Simulation summary

| formula | symmetry | case | method | remark | result |
|---|---|---|---|---|---|
| Zn2SnO4 (P4122) with Ce on 25% of the Sn sites (3.1×10²¹ cm⁻³) | - | periodic array of neutral dopants, at the undoped r2SCAN lattice, no spin-orbit coupling | LAK on r²SCAN geometries | not checked against measurements | mean energy of the Ce f level in the conduction band (above the valence band edge) 2.95 eV; bottom of the Ce f level in the conduction band (above the valence band edge) 2.70 eV; top of the Ce f level in the conduction band (above the valence band edge) 3.56 eV; filling of the Ce f level in the conduction band 0.0 %; share on Ce of the Ce f level in the conduction band 93 % |
| Co at the Σ9 (221)[1-10] symmetric tilt grain boundary in fcc Ir | - | on Ir sites, solute coverage 4.51 atoms/nm² | PBEsol + Landauer transport | the same calculation in r2SCAN missed its lab check on pure metals' clean boundaries; the functionals differ widely on the added resistance; what a magnetic solute adds depends strongly on the functional; may not be converged | spin-up areal resistance 1.62 fΩ m²; specific resistance, ↓ spin channel only 1.36 fΩ m² |
| β-Si3N4(0001) covered with NH2 (6.0 nm⁻²) and NH (6.0 nm⁻²) | - | band of the bend of NH bonded to Mo and Si (mixed with the Mo-N stretch of N bonded to C and Mo; one mode per cell) at the reacting site after the step N-H* + Mo(NtBu)2(NMe2)2 → N-Mo(NtBu)2(NMe2)* + HNMe2, simulation cell of 1.5 nm² | PBEsol | not checked against measurements; the product may have lower forms | out-of-plane IR intensity per cell 53 km/mol |
| PtAl2 | Fm-3m | fluorite-type structure, in compression along [110], other stresses relaxed | r²SCAN | past the first instability in r2SCAN | lowest normal-mode frequency of a small supercell at 6% compression strain (center-of-mass translations omitted, negative for an unstable mode) -1.06 THz |
| W on Ga's site with added H near the interface of amorphous SiO2 on amorphous InGaZnO4 (model 2) | - | 1.8 Å into the amorphous InGaZnO4 from interface 1 | HISS | one site in one model; the glass itself may hold the carrier; the passivant doesn't stay bonded at the defect; includes a wider rearrangement of the stack; an unsure charge correction; not checked against measurements | defect level (+4/+2) above E_V of a-InGaZnO4 3.35 eV; defect level (+2/+1) above E_V of a-InGaZnO4 3.32 eV |
| bare rutile SnO2(110) | - | ordered monolayer of the amine C4H11N (R-NH2 → RNH2*, R = butyl), 4.66 molecules/nm², 2 per cell | BEEF-vdW on rev-vdW-DF2 geometries | not checked against measurements; sensitive to the slab's thickness; not every molecule is bonded to the surface | grafting energy per molecule from the vapour onto the ungrafted surface (favourable when negative) -1.28 eV |
| low-density non-crystalline InGaZnO4 (mass density 5.24 g/cm³) | - | O atom (neighbours Ga at 1.75 Å (which has 4 O), Zn at 1.90 Å (4 O), In at 2.16 Å (4 O); 3.3 Å from the defect) at an O vacancy with one H 2.5 Å away (charge -1; as H on metal; the missing O was bonded to 2 In and 2 Zn; the metals nearest to the vacant site are In at 1.7 Å, Zn at 1.8 Å, In at 2.1 Å, Zn at 2.3 Å and Ga at 3.4 Å) | r²SCAN | such values missed their lab check; a learned potential made the glass; it may ionize in a larger cell; metals trap two of the electrons, and in HSE06 such forms are almost never as stable as charge +1 | ¹⁷O quadrupolar coupling constant C_Q 4.68 MHz; EFG asymmetry parameter η 0.59 |
| amorphous indium gallium zinc oxide with an atomic ratio of In:Ga:Zn = 1:4:1 | - | Zn atom (bonded to 5 O at 1.91 to 2.29 Å), defect-free quenched configuration #3 | LAK on r²SCAN geometries | such values missed their lab check; a learned potential made the glass | C_Q (e²qQ/h) of ⁶⁷Zn 17.0 MHz |
| (2×1) phase of H-covered Ge(001) | - | reaction Ge2H6(g) + H* → GeH3* + GeH4(g) (exchange with a surface group; the molecule's Ge atom gives one of its own H atoms to the leaving group, and takes the surface's) at a surface Sn atom next to Ge, surface supercell of 2.56 nm² | ωB97M-V//r²SCAN+rVV10 with a CCSD(T) cluster correction | not checked against measurements; the path's product lies well above the lowest | reaction energy from separated reactants to separated products 0.84 eV; E(adsorbed products) − E(separated reactants), before desorption 0.61 eV; energy cost of desorbing the gaseous product from the surface 0.22 eV |
| hydroxylated α-Al2O3(0001), with 15.3 bridging OH per nm² | - | band of the Al-O stretch of OH bonded to two Al (mixed with the antisymmetric Si-C stretch of CH3 bonded to Si; 2 modes per cell) at the reacting site before the step O-H* + O-SiMe2(NMe2)* → (O)2SiMe2* + HNMe2 (earlier: SiMe2(NMe2)2 binds at O-H and loses NMe2 as HNMe2), 1.4 nm² cell | r²SCAN+rVV10 | such values missed their lab check in r2SCAN+rVV10 | intensity-weighted band center in the harmonic approximation 663 1/cm |
| the reaction NbI5* → NbI4* + I* on Si-terminated NbSi2(10-12) precovered with 3.3 N(CH3)2 per nm² | - | 1.53 nm² cell | harmonic transition-state theory on RPBE//rev-vdW-DF2 | the barrier may be too high, as the path starts above the reactants' lowest state; the saddle has no imaginary mode on a rigid slab; the surface itself rearranges; the layer rearranges into a higher form than its reference, and a lower one may exist; the search may have missed a lower arrangement of the layer; may be too fast, as any rise to the separated fragments isn't counted; the reactant is unbound in this method, so this means little | log10 of the forward rate coefficient in s⁻¹ at 200 °C 4.0; log10 of the forward rate coefficient in s⁻¹ at 300 °C 5.5; log10 of the forward rate coefficient in s⁻¹ at 400 °C 6.5 |
| amorphous indium gallium zinc oxide with an atomic ratio of In:Ga:Zn = 1:1:2 | - | O atom (neighbours Zn at 1.86 Å (which has 4 O), Zn at 1.99 Å (4 O), Zn at 2.01 Å (4 O), Zn at 2.18 Å (5 O)), quenched structure 6, no defects, broadening of 1 eV, energy axis shifted so the ZnO peak matches experiment | LAK with a full core hole on r²SCAN geometries | not checked against measurements; a learned potential made the glass | O K-edge XANES peak height (absolute cross section, peak 1 of 3) 1.04 Mb; O K-edge absorption cross section at the 2nd of 3 peaks 0.57 Mb; O K-edge XANES intensity at the top of peak 3 of 3 (as a cross section) 0.48 Mb |
| GaSb | - | interstitial copper atom (Cu_i), defects of charge +1 at 1 × 10²⁰ cm⁻³, no scattering by free electrons or holes | PBEsol (partly with r²SCAN force constants) + T-matrix and Boltzmann transport | the same calculation in r2SCAN missed its lab check on dopants that give free carriers; the defect's scattering is probably a little low; the host's gap nearly or wholly closes in this functional | mean phonon-defect scattering rate at 0.5 THz (force-constant perturbation only) 0.018 ns⁻¹; mean phonon-defect scattering rate at 1 THz (force-constant perturbation only) 1.0 ns⁻¹; mean phonon-defect scattering rate at 1.5 THz (force-constant perturbation only) 27 ns⁻¹; mean phonon-defect scattering rate at 2 THz (force-constant perturbation only) 30 ns⁻¹; mean phonon-defect scattering rate at 3 THz (force-constant perturbation only) 22 ns⁻¹ |
| Ga-substituted ZnO in the zinc blende structure, 12.5% of cation sites, charge-balanced by empty cation sites (6.25% of cation sites) | - | zero stress, one Zn39Ga6O48 special quasirandom structure (SQS) | LDA | not checked against measurements | ΔE relative to wurtzite 23.0 meV per formula unit |
| Al(CH3)F2(ads) on Ni2Al3(10-11) with Al termination | - | - | optB88-vdW//rev-vdW-DF2 | the same calculation in rev-vdW-DF2 missed its lab check | adsorption energy ΔE_ads (exothermic negative) -2.43 eV; formation energy w.r.t. Al(s) + CH4(g) + HF(g) + H2(g) -4.78 eV |
| low-cristobalite SiO2 (101) facet terminated by single silanols at 4.9/nm² | - | O atom (in C12H21O5Ti; bonded to O and C; one of 2 alike) of the adsorbed product of the step O-Ti(C5Me5)(OMe)2* + O3 → O-Ti(OMe)2(C5Me5O3)* (earlier: Ti(C5Me5)(OMe)3 binds at O-H and loses OMe as MeOH), areal coverage of 0.61 per square nanometer | r²SCAN ΔSCF on r²SCAN+rVV10 geometries | not checked against measurements; the product may have lower forms; less sure, as electrons probably drifted into a level that the hole pulls down | O 1s core-level shift with respect to O bound to another O in gaseous O3 -2.94 eV; screening contribution to the O 1s binding energy shift vs. O bonded to O in gaseous O3 -1.93 eV |
| GaN | - | cadmium–cadmium complex (Cd_Ga–Cd_Ga), charge +1, spin 3/2, about C1 symmetry, nucleus: Ga with 4 N at 1.90 to 1.96 Å, 4.09 Å from the atom with the most spin | r²SCAN on HSE06 geometries | the isotropic part lacks core polarization; in a test radical the isotropic part was over 25% off the all-electron value | gallium-69 contact hyperfine constant -32.4 MHz; axial hyperfine coupling constant b of ⁶⁹Ga (with A∥ = a + 2b) 0.68 MHz |
| slab of Si(110) whose top-layer atoms are each capped with one H | - | etch step H(g) → H (on the site's neighbour Si), with the surface's Si-Si parted (the first reaction of H• near the Si-Si chain bond of (*Si)(*SiH)2SiH), in-plane cell area of 1.25 nm² | RPBE//r²SCAN+rVV10 | not checked against measurements | reaction energy from separated reactants to product -0.88 eV |
| Mo3Si | Pm-3n | gold diffusing by the vacancy mechanism, on the Mo sublattice, in a pair with one Mo vacancy | r²SCAN | not checked against measurements | solute–vacancy binding energy (positive = attractive) 1.73 eV |
| substitutional Be on the Mo site in amorphous Mo2C | - | averaged over sites | r²SCAN | not checked against measurements; a learned potential made the glass | ΔE_sub, reference: bulk Be, bulk Mo 0.25 eV |
| 3C-SiC | F-43m | substitutional aluminum impurity at the carbon site (Al_C), charge state +3, 2 unpaired electrons, off-site Al resembling a vacancy-interstitial pair | HSE06 (partly with r²SCAN force constants) + T-matrix | not checked against measurements; the defect's scattering is probably a little low; a charged defect's resonance can depend on the cell's size; leaves out scattering by the defect's spin or reorientation; from a small supercell, whose images affect the defect strongly | ν_res, lowest resonant scattering frequency of phonons, sharp or broad, from phase shifts 4.9 THz |
| gaseous TeOCl2 | - | name: dichlorooxotellurium | binary-encounter-Bethe (BEB) theory on G0W0 levels//ωB97X-D3(BJ) | this method missed its lab check | total electron-impact ionization cross section at the peak 12.6 Å² |
| excess chlorine atom in a-Mo2C | - | in one cell, at the highest saddle of the easiest endless path, with nearby atoms Mo 2.25, Mo 2.30, Mo 2.32, Mo 2.38, C 2.56, Mo 2.72, Mo 2.86 Å away, without zero-point energy | r²SCAN | not checked against measurements; for H in metallic glasses such barriers are mostly above the measured ones; a learned potential made the glass | permeation activation energy (per atom, referenced to gas-phase Cl2) 3.98 eV |
| H elimination from adsorbed SiH3N(CH3)2 to adsorbed SiH2N(CH3)2 on Si-terminated PtSi(011) (lattice axes b < a < c) carrying 17.7 Pt/nm² | - | A = 1.58 nm² | r²SCAN+rVV10//rev-vdW-DF2 | the same calculation in rev-vdW-DF2 missed its lab check on clean surfaces' barriers; an adsorbed state may be short-lived; it may split as it lands; the saddle has no imaginary mode on a rigid slab | transition-state energy relative to the adsorbed reactant 0.01 eV |
| amorphous In-Zn-O with In:Zn = 5:1 | - | O atom (bonded to 4 In at 2.08 to 2.29 Å), defect-free quenched configuration #7 | LAK on r²SCAN geometries | such values missed their lab check; a learned potential made the glass | ¹⁷O quadrupolar coupling constant C_Q 1.86 MHz |
| the reaction Al(acac)I* → AlI* + acac* on Al/Cu-terminated θ-CuAl2(101) | - | acac: acetylacetonate | harmonic transition-state theory on RPBE//rev-vdW-DF2 | - | log10 of the forward rate coefficient in s⁻¹ at 200 °C 6.1; log10 of the forward rate coefficient in s⁻¹ at 300 °C 7.7; log10 of the forward rate coefficient in s⁻¹ at 400 °C 8.8; log10 of the reverse reaction rate per site in s⁻¹ at unit coverages and 300 °C 6.0 |
| CH3 on CH2CHCHCH2-precovered Mo(110) (1.8 CH2CHCHCH2/nm²) | - | A = 1.12 nm² | RPBE//rev-vdW-DF2 | the same calculation in rev-vdW-DF2 missed its lab check on clean surfaces; the layer has a lower arrangement that the search missed | adsorption energy ΔE_ads (exothermic negative) -1.94 eV; ΔΔE_ads vs. clean surface (positive = weaker binding) 0.10 eV |
| rutile GeO2 | P4_2/mnm | substitutional silver impurity at the germanium site (Ag_Ge), charge 0, spin 1/2, about D2h symmetry, nucleus: Ge with 6 O at 1.82 to 1.92 Å, 3.48 Å from the atom with the most spin, mean of 4 alike | DD-PBE0 on HSE06 geometries | - | ⁷³Ge NQCC (eQV_zz/h) 29.0 MHz; spin-up minus spin-down electron count in the atom's Voronoi cell 0.002 electrons |
| bare MgO(100) surface | - | ordered monolayer of the phosphonic acid C4H11O3P (R-PO(OH)2 → RPO3H* + H*, R = butyl, H* on a surface anion), 4.55 molecules/nm², 2 per cell | r²SCAN+rVV10 on rev-vdW-DF2 geometries | this kind of calculation missed its lab check; such changes were mostly too negative; protons moved, so the layer isn't quite the equation's product; the molecules pull a cation off the surface, and may etch it | ΔΦ (vacuum level shift, no band bending) -0.59 eV |
| substitutional In on the Cu site in amorphous Cu50Ta50 | - | averaged over sites | RPBE on r²SCAN geometries | the same calculation in r2SCAN missed its lab check; a learned potential made the glass; only 1 site gave a value; sites were chosen for an easy hop of the host's atom | vacancy-hop activation energy relative to Cu self-diffusion (migration barrier difference minus binding energy) -0.24 eV |
| Ni(CH2CHCH2)Cp adsorbed on Al/Ni-terminated NiAl(110) precovered with 4.3 C2H5 per nm² | - | A = 0.94 nm² | rev-vdW-DF2 | - | longest Ni-C bond length in the adsorbate 2.16 angstrom; d_max(C-C) within the adsorbate 1.45 angstrom |
| Al(N(CH3)2)2Cl adsorbed on Al-terminated D023-ZrAl3(110) | - | - | rev-vdW-DF2 | - | ΔE_ZPE,ads 0.05 eV; q_Bader(ads) -1.06 e; adsorption-induced work function shift Δφ for a surface area of 1.47 nm² per adsorbate -0.34 eV; harmonic ν_max of the adsorbate 3012 1/cm |